Relaxed structures from a DFT study of these cases:
- an O vacancy with added F near the interface of Al2O3 on As-terminated In0.5Ga0.5As(001)
- an O vacancy near the interface of Al2O3 on As-terminated In0.5Ga0.5As(001)

They can include metastable forms and reference structures, such as a clean host or a free molecule. Learned potentials proposed many of the starting structures, and made any amorphous part.

A periodic cell (Al58As56FGa24H4In24O80, charge -1), relaxed in r2SCAN:
247
Lattice="11.849 0 0 0 11.7451 0 -0.5169 -0.4714 31.2563" pbc="T T T"
As 0.92 0.754 0.244
As 7.972 2.09 0.184
As 4.178 4.771 0.234
As 8.134 7.776 0.264
As 10.749 4.982 0.445
H 5.286 5.806 0.358
As 0.774 6.646 0.538
As 9.633 9.735 0.626
As 3.494 9.408 0.652
In 0.012 2.835 1.542
In 5.833 8.788 1.55
Ga 2.691 11.539 1.6
Ga 8.567 0.072 1.709
In 5.783 3.018 1.666
Ga 2.697 5.806 1.932
Ga 9.051 6.03 1.882
In 11.727 8.718 1.922
As 4.164 1.381 2.995
As 10.132 1.466 3.08
As 7.451 4.485 3.103
As 4.254 7.278 3.2
As 7.305 10.252 3.19
As 1.476 4.189 3.29
As 1.455 10.225 3.322
As 10.186 7.369 3.535
In 5.717 0.005 4.628
Ga 8.755 2.906 4.567
In 11.645 -0.016 4.66
Ga 2.915 2.806 4.665
In 5.794 5.803 4.689
Ga 2.872 8.729 4.685
In -0.065 5.72 4.775
Ga 8.704 8.85 4.767
As 1.485 1.392 6.12
As 7.382 1.451 6.065
As 4.237 4.291 6.143
As 4.193 10.246 6.14
As 10.082 4.31 6.15
As 1.518 7.271 6.158
As 7.348 7.324 6.159
As 10.1 10.283 6.186
Ga 2.827 -0.058 7.616
Ga 8.736 0.012 7.59
In -0.106 2.873 7.6
In 5.835 2.874 7.635
Ga 2.87 5.793 7.586
Ga 8.74 5.847 7.59
In -0.117 8.759 7.597
In 5.784 8.8 7.649
As 1.487 4.369 9.047
As 4.207 1.415 9.076
As 10.123 1.426 9.058
As 7.394 4.394 9.083
As 4.198 7.268 9.057
As 10.109 7.306 9.056
As 1.47 10.23 9.078
As 7.404 10.288 9.071
In -0.129 -0.035 10.544
Ga 2.85 2.912 10.522
Ga 8.79 2.925 10.508
In -0.145 5.816 10.509
Ga 2.832 8.724 10.517
Ga 8.768 8.814 10.537
In 5.833 -0.002 10.578
In 5.773 5.838 10.578
As 4.247 10.179 11.926
As 1.449 1.493 11.969
As 7.434 1.524 12.01
As 4.192 4.343 12.05
As 10.173 4.311 11.999
As 1.417 7.291 11.971
As 7.397 7.33 11.98
As 10.145 10.263 12.033
Ga 2.866 -0.047 13.267
Ga 2.726 5.796 13.447
Ga 8.774 5.81 13.365
Ga 8.838 0.098 13.47
In -0.119 8.763 13.517
In 5.845 8.803 13.519
In -0.097 2.902 13.594
In 5.866 2.955 13.576
As 4.185 1.349 14.767
As 4.058 7.328 14.798
As 1.499 10.38 14.788
As 10.04 7.244 14.874
As 7.485 10.394 14.866
As 7.443 4.543 14.992
As 10.199 1.45 15.134
As 1.449 4.381 15.108
Ga 2.921 8.988 16.241
In 5.69 -0.078 16.346
Ga 8.858 8.911 16.31
Ga 2.922 2.73 16.394
In 5.595 5.944 16.361
Ga 8.765 3.042 16.47
In -0.265 5.874 16.501
In 0.026 -0.093 16.61
As 4.743 3.831 17.522
As 0.842 8.077 17.466
As 6.666 8.088 17.484
H 8.463 0.418 17.707
As 7.361 1.467 17.744
As 2.227 0.743 17.806
As 4.745 9.713 17.832
As 10.738 9.585 17.905
As 10.079 4.53 18.253
H 1.193 7.815 18.917
Al 3.248 3.874 19.355
O 9.547 -0.291 19.756
O 1.53 4.453 19.761
O 6.894 5.902 19.779
O -0.068 1.849 19.912
Al -0.083 3.637 19.856
Al 8.644 5.697 19.949
Al 6.911 7.836 19.89
Al 1.417 0.834 20.084
Al 7.433 1.738 20.199
O 6.888 9.597 20.216
O 4.462 0.375 20.382
O 8.767 7.476 20.377
Al 10.366 0.976 20.537
O 9.112 2.288 20.515
O 3.864 5.227 20.489
Al 8.273 10.642 20.531
Al 4.403 2.068 20.57
Al 5.564 10.834 20.626
O 6.097 2.801 20.685
Al 5.498 5.725 20.837
O 7.084 0.155 20.943
Al 2.187 5.677 21.041
O 0.754 11.305 21.05
O 5.48 7.492 21.09
O 2.639 7.414 21.428
F 2.144 1.771 21.48
O 11.147 3.748 21.577
O 8.734 4.94 21.579
O 0.442 6.241 21.575
Al 9.776 8.193 21.681
O 11.477 8.712 21.901
O 9.102 9.837 21.884
Al 9.295 3.294 21.989
Al 4.138 8.256 21.997
O 4.684 9.995 22.012
O 10.397 0.749 22.348
Al 0.529 10.241 22.349
Al 6.088 3.278 22.427
O 6.217 5.095 22.384
Al 1.082 7.722 22.363
O 4.33 2.629 22.478
O 1.972 4.539 22.484
O 7.739 2.527 22.63
Al 0.195 4.86 22.617
Al 2.592 2.942 22.853
Al 7.862 5.854 22.893
O 9.21 7.113 22.99
O 1.869 9.332 23.012
Al 9.674 10.833 23.213
Al 11.224 1.832 23.486
O 1.059 2.33 23.608
Al 4.746 10.944 23.567
O 9.998 3.061 23.683
O 4.074 7.688 23.717
O 5.846 0.703 23.76
O 11.355 10.707 23.809
O 8.398 -0.041 24.006
Al 7.435 1.445 23.987
O 3.475 0.486 24.125
O 1.245 7.215 24.076
O 7.032 7.038 24.238
O 6.053 3.115 24.301
O 11.443 5.124 24.301
Al 4.603 1.899 24.431
O 8.238 4.854 24.373
O 6.08 9.968 24.38
Al 2.544 8.518 24.537
Al 8.749 7.652 24.631
O 9.006 9.373 24.55
O 3.155 3.205 24.685
Al 5.347 7.145 24.788
O 3.704 9.932 24.839
Al 9.891 4.374 24.905
Al 7.669 10.391 24.979
Al 6.622 4.587 25.086
O 11.395 1.396 25.25
O 5.065 5.438 25.264
Al 0.804 6.023 25.31
Al 1.417 2.362 25.37
Al -0.272 11.355 25.434
Al 2.954 -0.346 25.663
O 7.942 1.664 25.747
Al 3.578 4.551 25.817
O 9.564 6.85 25.928
O 1.268 10.707 25.923
O 2.447 5.828 25.96
Al 5.263 9.804 25.99
O 2.38 1.231 26.335
O 4.93 1.904 26.268
O 5.271 8.044 26.324
O 2.185 8.391 26.305
Al 9.677 1.611 26.438
O 9.824 3.493 26.421
O 0.891 3.65 26.358
O 10.154 -0.208 26.492
O 7.051 10.206 26.613
Al 6.579 2.274 26.708
O 6.781 4.05 26.734
O 0.282 6.634 26.893
O 4.348 11.057 26.878
Al 10.574 7.437 27.233
O 11.123 9.133 27.294
Al 1.097 9.495 27.338
Al 3.491 1.981 27.543
O 3.495 3.797 27.464
Al 2.104 6.928 27.474
Al 10.558 10.695 28.014
Al 1.045 3.601 28.083
Al 5.168 7.559 28.052
Al 9.653 3.643 28.225
O 9.424 1.845 28.25
Al 6.726 4.779 28.338
O 3.791 6.469 28.255
Al 7.637 9.966 28.278
O 6.917 1.967 28.379
O 6.552 6.516 28.44
O 8.356 8.404 28.359
O 0.4 11.062 28.38
Al 4.718 11.168 28.64
O 1.831 2.077 28.659
O 1.752 8.394 28.658
O 11.284 4.022 28.755
O 8.431 4.832 28.77
O 1.636 5.211 28.775
O 10.301 6.682 28.837
O 4.67 9.101 28.786
O 9.014 11.025 28.792
O 4.444 1.281 28.904
Al 3.579 4.835 28.986
O 6.5 11.126 29.017
Al 8.052 0.786 29.141
Al 8.404 6.803 29.096
O 5.407 4.019 29.215
O 2.93 10.99 29.168
Al 1.503 0.398 29.342
Al -0.179 5.64 29.459
Al 3.028 9.232 29.58
Al 5.695 2.28 29.658
H 9.578 9.413 30.46

A periodic cell (Al58As56FGa24H4In24O80, charge +1), relaxed in HSE06:
247
Lattice="11.849 0 0 0 11.7451 0 -0.5169 -0.4714 31.2563" pbc="T T T"
As 0.906 0.71 0.241
As 4.151 4.717 0.236
As 7.959 2.081 0.255
As 8.117 7.747 0.277
As 10.64 4.819 0.417
H 5.257 5.739 0.445
As 0.645 6.489 0.531
As 3.454 9.319 0.642
As 9.6 9.691 0.652
In 11.802 2.742 1.569
In 5.789 8.723 1.553
Ga 2.646 11.447 1.604
In 5.721 2.913 1.689
Ga 8.527 -0.004 1.751
Ga 2.618 5.712 1.916
Ga 8.998 5.92 1.868
In 11.682 8.601 1.9
As 4.112 1.279 3.009
As 10.092 1.37 3.113
As 7.382 4.391 3.111
As 4.197 7.182 3.179
As 7.256 10.158 3.206
As 1.416 4.097 3.297
As 1.397 10.111 3.306
As 10.136 7.265 3.518
Ga 8.694 2.809 4.574
In 5.663 11.644 4.635
Ga 2.853 2.698 4.667
In 5.72 5.7 4.681
Ga 2.815 8.617 4.672
In 11.593 11.597 4.66
In 11.724 5.625 4.769
Ga 8.653 8.731 4.765
As 1.432 1.26 6.118
As 7.331 1.333 6.076
As 4.188 4.174 6.149
As 4.146 10.124 6.136
As 10.04 4.202 6.152
As 1.464 7.155 6.162
As 7.293 7.197 6.156
As 10.057 10.153 6.195
In 5.777 2.744 7.631
In 11.69 2.742 7.575
Ga 2.814 5.665 7.582
Ga 8.69 5.722 7.586
In 11.682 8.628 7.599
In 5.731 8.67 7.629
Ga 2.776 11.552 7.609
Ga 8.686 11.627 7.588
As 1.433 4.219 9.043
As 4.168 1.263 9.083
As 10.089 1.294 9.053
As 7.346 4.256 9.082
As 4.159 7.135 9.053
As 10.071 7.166 9.07
As 1.427 10.086 9.088
As 7.354 10.139 9.069
Ga 2.797 2.754 10.503
Ga 8.745 2.781 10.488
In 11.659 5.657 10.5
Ga 2.794 8.574 10.515
Ga 8.716 8.666 10.53
In -0.17 11.572 10.524
In 5.731 5.702 10.555
In 5.783 11.574 10.569
As 1.401 1.34 11.981
As 7.395 1.36 11.992
As 4.163 4.182 12.023
As 10.119 4.163 12.009
As 1.398 7.103 11.973
As 7.336 7.18 11.996
As 4.218 10.008 11.957
As 10.107 10.12 12.017
Ga 2.826 11.539 13.257
Ga 8.79 -0.063 13.443
Ga 2.716 5.603 13.433
Ga 8.716 5.661 13.361
In -0.17 8.579 13.443
In 5.822 2.787 13.515
In -0.166 2.739 13.577
In 5.786 8.614 13.557
As 1.472 10.147 14.733
As 4.194 1.175 14.764
As 4.061 7.044 14.878
As 10.013 7.087 14.85
As 7.459 10.232 14.864
As 7.428 4.302 15.008
As 10.137 1.292 15.145
As 1.385 4.215 15.107
Ga 2.914 8.795 16.201
Ga 2.754 2.463 16.281
Ga 8.847 8.748 16.271
In 5.719 -0.235 16.36
In 5.756 5.768 16.4
Ga 8.744 2.855 16.549
In 11.547 5.756 16.487
In -0.073 11.4 16.467
As 0.802 7.944 17.462
As 6.652 7.982 17.487
As 2.209 0.429 17.612
As 4.541 3.598 17.562
As 4.703 9.541 17.779
As 7.274 1.406 17.911
As 10.702 9.431 17.883
H 8.294 0.295 18.057
As 10.042 4.496 18.282
H 1.127 7.661 18.916
Al 3.138 4.156 19.325
Al 4.949 2.003 19.484
O 9.667 -0.233 19.783
Al 1.295 0.645 19.756
O 1.497 4.602 19.797
O 6.904 5.963 19.832
O 4.759 0.368 19.882
O 0.043 1.911 19.92
Al -0.093 3.712 19.889
Al 6.948 7.908 19.896
Al 8.657 5.753 19.979
O 6.969 9.687 20.146
F 3.271 2.591 20.195
O 8.795 7.53 20.39
O 9.228 2.378 20.545
O 3.87 5.316 20.472
Al 8.373 10.702 20.536
Al 10.438 1.057 20.565
Al 7.528 1.837 20.616
O 6.052 2.857 20.632
Al 5.692 10.908 20.636
Al 5.511 5.847 20.887
O 7.191 0.173 21.085
Al 2.181 5.881 21.053
O 5.493 7.61 21.104
O 0.954 11.421 21.109
O 2.652 7.572 21.41
O 11.224 3.834 21.626
O 8.775 5.001 21.612
O 0.44 6.365 21.593
Al 9.818 8.255 21.688
O -0.336 8.826 21.879
O 9.145 9.893 21.9
Al 9.384 3.386 22.025
Al 4.151 8.405 22.009
O 4.704 10.162 21.982
O 10.555 0.81 22.326
Al 6.009 3.343 22.406
O 6.236 5.152 22.386
Al 1.095 7.846 22.395
Al 0.552 10.347 22.379
O 7.712 2.524 22.464
O 2.082 4.852 22.531
O 4.339 2.815 22.7
Al 0.265 4.981 22.661
Al 7.908 5.911 22.933
O 9.226 7.202 23.004
O 1.893 9.425 23.035
Al 2.766 3.377 23.073
Al 9.675 10.833 23.295
Al 11.421 1.945 23.363
O 1.227 2.597 23.381
Al 4.757 11.05 23.595
O 5.867 0.791 23.749
O 10.041 3.041 23.695
O 4.103 7.782 23.708
O 11.359 10.711 23.838
O 8.429 0.084 24.005
Al 7.431 1.568 24.006
O 1.247 7.307 24.093
O 3.509 0.575 24.167
O 6.227 3.154 24.301
O -0.38 5.179 24.331
O 7.056 7.058 24.254
Al 4.636 1.988 24.441
O 8.317 4.888 24.389
O 6.085 10.056 24.371
O 8.976 9.487 24.532
Al 8.757 7.754 24.642
Al 2.559 8.614 24.57
O 3.165 3.361 24.823
Al 5.361 7.203 24.792
O 3.731 10.014 24.849
Al 9.955 4.344 24.932
O -0.008 1.403 24.995
Al 7.649 10.525 24.966
Al 6.682 4.66 25.113
Al 1.49 2.417 25.328
O 5.096 5.489 25.27
Al -0.147 -0.272 25.401
Al 0.803 6.139 25.353
Al 3.002 -0.259 25.704
O 7.884 1.688 25.818
Al 3.61 4.677 25.942
O 1.338 10.759 25.934
O 2.444 5.922 25.995
O 9.57 7.015 25.95
Al 5.282 9.868 25.996
O 4.93 2.029 26.269
O 0.909 3.683 26.343
O 5.292 8.109 26.318
O 2.211 8.458 26.324
O 2.434 1.311 26.363
O 10.318 0.087 26.487
O 9.839 3.487 26.468
Al 9.499 1.7 26.627
O 7.073 10.271 26.597
Al 6.547 2.364 26.775
O 6.802 4.131 26.764
O 0.271 6.755 26.924
O 4.398 11.133 26.89
Al 10.555 7.591 27.266
O 11.129 9.288 27.268
Al 1.122 9.58 27.348
O 3.498 3.883 27.543
Al 2.118 7.013 27.511
Al 3.49 2.064 27.587
Al 10.624 10.862 27.996
Al 1.087 3.679 28.065
Al 5.189 7.64 28.06
Al 9.68 3.732 28.336
O 3.821 6.543 28.267
Al 7.684 10.034 28.253
O 6.895 2.043 28.435
O 9.369 1.957 28.391
Al 6.749 4.877 28.367
O 6.576 6.612 28.435
O 8.409 8.481 28.356
O 0.466 11.152 28.379
O 1.851 2.156 28.688
O 11.331 4.13 28.739
O 1.658 5.333 28.75
O 1.767 8.481 28.666
O 9.039 11.135 28.707
Al 4.748 11.237 28.655
O 8.454 4.945 28.77
O 4.695 9.18 28.787
O 4.463 1.355 28.919
O 10.328 6.789 28.854
Al 3.605 4.927 29.046
O 6.544 11.184 29.016
Al 8.429 6.888 29.114
Al 7.984 0.816 29.215
O 2.98 11.061 29.212
O 5.437 4.123 29.253
Al 1.547 0.47 29.379
Al -0.112 5.762 29.387
Al 3.055 9.299 29.598
Al 5.677 2.379 29.717
H 9.506 9.427 30.48

A periodic cell (Al58As56FGa24H4In24O80, charge +1), relaxed in HSE06:
247
Lattice="11.849 0 0 0 11.7451 0 -0.5169 -0.4714 31.2563" pbc="T T T"
As 0.914 0.711 0.231
As 4.15 4.695 0.202
As 7.974 2.073 0.272
As 8.117 7.736 0.264
As 10.639 4.794 0.388
H 5.255 5.717 0.422
As 0.646 6.466 0.505
As 3.454 9.312 0.632
As 9.599 9.678 0.653
In 11.795 2.729 1.57
In 5.784 8.707 1.553
Ga 2.643 11.436 1.602
In 5.714 2.901 1.694
Ga 8.526 -0.02 1.761
Ga 8.998 5.903 1.846
Ga 2.617 5.687 1.897
In 11.682 8.576 1.889
As 4.103 1.265 3.012
As 10.091 1.355 3.12
As 7.379 4.381 3.107
As 4.188 7.162 3.171
As 7.249 10.142 3.209
As 1.41 4.086 3.293
As 1.388 10.095 3.299
As 10.13 7.244 3.507
Ga 8.687 2.796 4.577
In 5.653 11.627 4.641
Ga 2.841 2.685 4.673
In 5.709 5.684 4.683
Ga 2.804 8.6 4.669
In 11.587 11.577 4.669
In 11.715 5.61 4.772
Ga 8.646 8.71 4.765
As 1.419 1.247 6.125
As 7.319 1.321 6.078
As 4.129 10.108 6.139
As 4.174 4.162 6.157
As 10.027 4.19 6.157
As 1.449 7.144 6.164
As 7.28 7.182 6.159
As 10.043 10.135 6.201
In 5.764 2.728 7.64
In 11.673 2.729 7.586
Ga 2.793 5.654 7.592
Ga 8.674 5.708 7.596
In 11.666 8.613 7.612
In 5.714 8.655 7.636
Ga 2.761 11.537 7.621
Ga 8.668 11.613 7.595
As 4.151 1.25 9.094
As 10.067 1.283 9.063
As 1.408 4.212 9.056
As 7.328 4.243 9.094
As 4.135 7.127 9.063
As 10.049 7.154 9.083
As 1.408 10.073 9.103
As 7.329 10.131 9.078
Ga 2.779 2.747 10.513
Ga 8.725 2.769 10.509
In 11.629 5.644 10.526
Ga 2.769 8.559 10.539
Ga 8.689 8.657 10.541
In 11.655 11.562 10.538
In 5.703 5.686 10.564
In 5.754 11.554 10.593
As 1.385 1.332 11.985
As 7.364 1.35 12.007
As 4.132 4.18 12.043
As 10.087 4.153 12.043
As 1.374 7.084 12
As 7.299 7.173 12.002
As 4.186 9.992 11.991
As 10.077 10.111 12.027
Ga 2.79 11.533 13.288
Ga 8.665 5.661 13.381
Ga 8.76 -0.073 13.459
In 5.79 2.779 13.531
Ga 2.688 5.589 13.482
In -0.197 8.575 13.455
In -0.158 2.738 13.593
In 5.746 8.577 13.591
As 4.151 1.19 14.789
As 1.415 10.159 14.761
As 4.016 7.028 14.95
As 9.974 7.085 14.855
As 7.415 10.213 14.871
As 7.35 4.323 15.042
As 10.131 1.29 15.126
As 1.391 4.18 15.172
Ga 2.849 8.813 16.238
Ga 8.793 8.73 16.286
In 5.648 11.481 16.349
Ga 2.715 2.371 16.402
Ga 8.738 2.871 16.493
In 5.647 5.7 16.528
In 11.518 5.75 16.475
In -0.123 11.408 16.526
As 0.742 7.945 17.481
As 6.576 7.976 17.506
H 8.441 0.257 17.742
As 2.111 0.378 17.704
As 7.348 1.303 17.776
As 4.579 3.346 17.786
As 4.639 9.566 17.827
As 10.629 9.419 17.902
As 10.003 4.51 18.268
H 1.066 7.652 18.935
Al 3.087 4.482 19.062
O 1.476 4.686 19.729
O 9.628 -0.205 19.752
O 6.896 5.976 19.825
Al 1.445 0.877 19.929
O -0.003 1.955 19.898
Al -0.119 3.745 19.859
Al 6.935 7.931 19.902
Al 8.645 5.766 19.982
O 4.643 0.494 20.2
Al 7.507 1.771 20.202
O 6.938 9.712 20.155
Al 4.521 2.163 20.436
O 3.841 5.389 20.401
O 8.778 7.547 20.398
Al 10.416 1.08 20.528
F 2.607 2.176 20.539
O 9.161 2.373 20.541
Al 8.352 10.72 20.523
O 6.185 2.877 20.637
Al 5.668 10.952 20.653
Al 5.505 5.863 20.875
O 7.185 0.224 21.023
Al 2.158 5.897 21.064
O 5.485 7.62 21.104
O 1.002 -0.201 21.19
O 2.648 7.581 21.424
O 11.215 3.855 21.596
O 8.773 5.011 21.608
O 0.43 6.394 21.6
Al 9.826 8.282 21.678
O -0.324 8.873 21.862
O 9.138 9.916 21.886
Al 9.335 3.367 22.026
Al 4.152 8.411 22.011
O 4.722 10.15 22.002
O 4.318 2.877 22.192
O 10.517 0.812 22.308
Al 6.127 3.368 22.396
O 6.235 5.186 22.38
Al 1.09 7.878 22.393
Al 0.589 10.392 22.37
O 2.05 4.813 22.493
Al 0.229 4.998 22.642
O 7.776 2.631 22.655
Al 2.781 3.313 22.928
Al 7.916 5.932 22.924
O 9.264 7.203 22.993
O 1.911 9.445 23.031
Al 9.709 10.886 23.244
Al 11.432 1.935 23.335
O 1.271 2.528 23.361
Al 4.778 11.053 23.585
O 5.869 0.83 23.732
O 10.108 3.073 23.679
O 4.115 7.795 23.711
O 11.379 10.738 23.824
O 8.45 0.071 24.02
Al 7.466 1.536 23.999
O 3.539 0.595 24.149
O 1.253 7.333 24.084
O 7.081 7.104 24.228
O 6.027 3.212 24.258
O -0.38 5.206 24.322
O 8.292 4.891 24.39
O 6.113 10.093 24.378
O 9.024 9.481 24.524
Al 4.671 1.952 24.569
Al 8.794 7.756 24.627
Al 2.579 8.622 24.557
O 3.31 3.335 24.661
Al 5.392 7.234 24.784
O 3.752 10.032 24.84
Al 9.952 4.359 24.912
O -0.014 1.411 24.988
Al 7.697 10.497 24.97
Al 6.65 4.649 25.092
Al 1.508 2.391 25.261
O 5.109 5.535 25.277
Al 0.815 6.151 25.328
Al -0.144 -0.269 25.393
Al 3.015 -0.261 25.694
O 7.888 1.727 25.799
Al 3.618 4.671 25.863
O 2.465 5.927 25.948
O 9.594 7.006 25.94
O 1.351 10.78 25.932
Al 5.31 9.893 25.997
O 2.485 1.34 26.314
O 4.978 1.99 26.334
O 1.002 3.693 26.27
O 5.319 8.138 26.312
O 2.231 8.473 26.309
O 9.863 3.497 26.449
O 10.321 0.088 26.481
Al 9.521 1.713 26.603
O 7.103 10.283 26.6
O 6.802 4.127 26.745
Al 6.587 2.367 26.821
O 0.298 6.757 26.911
O 4.407 11.142 26.89
Al 10.579 7.591 27.251
O 11.146 9.292 27.257
Al 1.138 9.586 27.341
O 3.522 3.884 27.479
Al 2.146 7.019 27.481
Al 3.502 2.066 27.597
Al 1.12 3.686 28.005
Al 5.207 7.653 28.047
Al 10.637 10.865 27.992
O 3.839 6.554 28.242
Al 9.7 3.739 28.32
Al 6.76 4.889 28.344
Al 7.704 10.042 28.259
O 9.384 1.964 28.368
O 6.593 6.622 28.416
O 8.43 8.488 28.354
O 0.479 11.158 28.369
O 6.922 2.064 28.477
O 1.867 2.156 28.647
O 11.364 4.133 28.684
O 8.467 4.95 28.744
O 1.689 5.328 28.71
O 1.785 8.482 28.65
O 9.059 11.141 28.718
Al 4.762 11.243 28.66
O 10.349 6.785 28.835
O 4.711 9.189 28.784
O 4.475 1.364 28.936
Al 3.627 4.928 28.999
O 6.56 11.195 29.012
Al 8.448 6.891 29.101
Al 8.009 0.822 29.234
O 5.442 4.136 29.225
O 2.991 11.066 29.205
Al 1.558 0.473 29.374
Al -0.082 5.76 29.352
Al 3.067 9.301 29.592
Al 5.679 2.396 29.741
H 9.502 9.426 30.481

A periodic cell (Al58As56FGa24H4In24O80, net moment 1 μB), relaxed in HSE06:
247
Lattice="11.849 0 0 0 11.7451 0 -0.5169 -0.4714 31.2563" pbc="T T T"
As 0.917 0.74 0.245
As 7.952 2.077 0.226
As 4.167 4.741 0.218
As 8.13 7.765 0.276
As 10.7 4.905 0.424
H 5.27 5.777 0.366
As 0.71 6.567 0.518
As 3.473 9.366 0.649
As 9.614 9.714 0.643
In 5.814 8.762 1.548
In -0.011 2.8 1.556
Ga 2.68 11.507 1.599
Ga 8.547 0.037 1.741
In 5.748 2.982 1.682
Ga 2.664 5.767 1.911
Ga 9.033 5.982 1.876
In 11.716 8.669 1.896
As 4.144 1.346 3.009
As 10.119 1.43 3.096
As 7.42 4.45 3.108
As 4.232 7.241 3.183
As 7.277 10.213 3.202
As 1.448 4.161 3.291
As 1.431 10.182 3.308
As 10.175 7.333 3.521
In 5.699 -0.029 4.638
Ga 8.735 2.876 4.574
In 11.632 -0.063 4.662
Ga 2.889 2.775 4.671
In 5.768 5.773 4.687
Ga 2.852 8.691 4.676
In 11.765 5.695 4.775
Ga 8.69 8.808 4.767
As 1.461 1.353 6.126
As 7.363 1.415 6.076
As 4.177 10.208 6.143
As 4.221 4.26 6.151
As 10.072 4.281 6.156
As 1.497 7.238 6.164
As 7.328 7.284 6.162
As 10.089 10.242 6.193
Ga 2.812 -0.095 7.621
Ga 8.722 -0.024 7.597
In -0.122 2.841 7.599
In 5.818 2.839 7.637
Ga 2.852 5.76 7.594
Ga 8.727 5.813 7.597
In 11.718 8.724 7.604
In 5.77 8.765 7.646
As 4.201 1.375 9.089
As 10.115 1.395 9.066
As 1.464 4.334 9.061
As 7.377 4.357 9.091
As 4.188 7.238 9.065
As 10.103 7.272 9.072
As 1.453 10.192 9.092
As 7.387 10.248 9.081
In -0.14 -0.066 10.545
Ga 2.838 2.876 10.525
Ga 8.778 2.892 10.514
In -0.154 5.785 10.526
Ga 2.822 8.689 10.529
Ga 8.758 8.78 10.547
In 5.821 -0.046 10.587
In 5.763 5.807 10.575
As 1.436 1.456 11.98
As 7.424 1.482 12.02
As 10.157 4.284 12.02
As 1.411 7.255 12.001
As 7.373 7.297 11.994
As 4.244 10.136 11.956
As 10.143 10.232 12.046
As 4.187 4.314 12.055
Ga 2.856 -0.082 13.276
Ga 8.753 5.789 13.378
Ga 8.832 0.061 13.479
Ga 2.733 5.758 13.465
In -0.125 8.736 13.528
In 5.828 8.748 13.547
In -0.108 2.869 13.59
In 5.857 2.921 13.56
As 4.188 1.319 14.775
As 1.508 10.338 14.817
As 4.074 7.25 14.87
As 10.035 7.218 14.888
As 7.471 10.354 14.876
As 7.428 4.492 15.016
As 10.207 1.419 15.146
As 1.426 4.352 15.122
In 5.691 -0.111 16.349
Ga 2.924 8.94 16.271
Ga 8.867 8.894 16.311
Ga 2.857 2.666 16.365
In 5.656 5.904 16.433
Ga 8.783 3.009 16.483
In 11.572 5.86 16.514
In 0.03 -0.122 16.609
As 4.757 3.688 17.526
As 0.822 8.061 17.483
As 6.663 8.085 17.511
H 8.489 0.371 17.702
As 7.387 1.416 17.74
As 2.251 0.718 17.819
As 10.74 9.576 17.911
As 4.753 9.694 17.85
As 10.074 4.524 18.271
H 1.16 7.788 18.934
Al 3.219 4.013 19.249
O 9.538 -0.281 19.767
O 1.539 4.455 19.756
O 6.898 5.913 19.801
O -0.069 1.842 19.918
Al -0.092 3.633 19.87
Al 6.917 7.848 19.913
Al 8.649 5.705 19.977
Al 1.415 0.836 20.087
Al 7.467 1.728 20.183
O 6.89 9.61 20.229
O 4.488 0.419 20.316
O 8.769 7.483 20.396
Al 10.363 0.977 20.549
O 9.128 2.296 20.533
O 3.873 5.224 20.456
Al 4.491 2.092 20.558
Al 8.271 10.652 20.554
Al 5.561 10.852 20.603
O 6.147 2.824 20.655
O 7.079 0.166 20.944
Al 5.506 5.748 20.857
Al 2.192 5.709 21.047
O 5.469 7.507 21.099
O 0.833 11.344 21.124
F 2.253 1.929 21.301
O 2.644 7.429 21.419
O 11.173 3.746 21.595
O 8.753 4.94 21.6
O 0.451 6.235 21.578
Al 9.776 8.205 21.697
O 11.482 8.714 21.892
O 9.109 9.85 21.897
Al 9.31 3.292 22.011
Al 4.13 8.286 22.003
O 4.668 10.033 21.993
O 10.433 0.728 22.345
O 4.355 2.697 22.354
Al 6.119 3.293 22.421
O 6.234 5.104 22.387
Al 1.081 7.722 22.369
Al 0.526 10.237 22.371
O 2.031 4.607 22.48
O 7.751 2.533 22.643
Al 0.237 4.851 22.637
Al 2.658 3.02 22.837
Al 7.886 5.849 22.92
O 9.201 7.131 23.003
O 1.87 9.32 23.013
Al 9.668 10.825 23.248
Al 11.304 1.833 23.424
O 1.111 2.44 23.498
Al 4.736 10.96 23.566
O 10.027 3.01 23.691
O 4.08 7.704 23.715
O 5.837 0.725 23.759
O 11.344 10.664 23.83
O 8.397 -0.016 24.023
Al 7.423 1.464 24.007
O 3.482 0.506 24.117
O 1.242 7.208 24.075
O 6.049 3.122 24.29
O 11.444 5.113 24.309
O 7.035 7.008 24.262
O 8.264 4.83 24.389
O 6.065 9.985 24.371
Al 4.613 1.897 24.489
Al 2.542 8.519 24.542
O 8.978 9.395 24.543
O 3.219 3.218 24.64
Al 8.741 7.671 24.644
Al 5.343 7.142 24.793
O 3.699 9.948 24.832
Al 9.915 4.309 24.907
Al 7.644 10.412 24.97
O -0.204 1.356 25.121
Al 6.625 4.596 25.088
Al 1.408 2.332 25.31
O 5.061 5.438 25.263
Al 0.799 6.028 25.322
Al -0.22 -0.369 25.422
Al 2.964 -0.333 25.667
O 7.881 1.656 25.79
Al 3.567 4.555 25.813
O 9.558 6.908 25.945
O 1.296 10.708 25.936
O 2.447 5.842 25.957
Al 5.253 9.809 25.985
O 2.409 1.255 26.309
O 4.924 1.922 26.291
O 0.935 3.653 26.303
O 5.268 8.053 26.318
O 2.183 8.395 26.3
O 9.831 3.44 26.441
O 10.221 -0.073 26.494
Al 9.536 1.625 26.559
O 7.041 10.211 26.602
O 6.777 4.067 26.74
Al 6.545 2.302 26.762
O 0.276 6.658 26.899
O 4.354 11.07 26.873
Al 10.57 7.484 27.237
O 11.116 9.188 27.27
Al 1.101 9.508 27.339
O 3.482 3.81 27.462
Al 2.113 6.943 27.47
Al 3.467 1.994 27.556
Al 1.07 3.621 28.034
Al 10.574 10.751 28.006
Al 5.169 7.578 28.052
O 9.365 1.885 28.334
Al 9.658 3.667 28.277
Al 6.726 4.809 28.342
O 3.796 6.488 28.253
Al 7.64 9.98 28.262
O 6.886 1.99 28.423
O 6.553 6.543 28.438
O 8.361 8.428 28.369
O 0.413 11.078 28.383
O 1.824 2.087 28.638
O 1.757 8.41 28.649
Al 4.715 11.183 28.637
O 11.309 4.056 28.713
O 1.647 5.239 28.74
O 9.007 11.061 28.746
O 8.432 4.868 28.759
O 10.309 6.713 28.833
O 4.675 9.122 28.78
O 4.43 1.297 28.911
Al 3.585 4.854 28.979
O 6.506 11.143 29.01
Al 8.409 6.829 29.101
Al 7.985 0.773 29.193
O 5.401 4.052 29.21
O 2.939 11.002 29.174
Al 1.511 0.41 29.351
Al -0.142 5.679 29.398
Al 3.033 9.243 29.581
Al 5.656 2.314 29.691
H 9.519 9.435 30.47
